Calculated properties

SOGGA run on AuMg3Zn2 (space group Amm2) finished: near-Fermi-level density of states (DOS, window half-width ≈ 0.4 eV) = 0.244 states/eV per atom
HISS run on B20 CoGe (space group P213) finished: wavenumber of the lowest-lying optical phonon at the Brillouin zone centre (negative if imaginary) = 156.2 cm-1
WC run on intermetallic Ca3Y (space group No. 221) finished: near-Fermi-level density of states (DOS, window half-width ≈ 0.2 eV) = 2.128 states/eV per atom, average band velocity magnitude at EF = 1.923 10⁵ m/s
DFT-PBEsol run on potassium silver phosphide K3Ag3P2 (space group No. 166) (remark: doubtful) finished: mean electronic dielectric constant ε∞ = 8.033, static refractive index n(0) averaged over directions = 2.834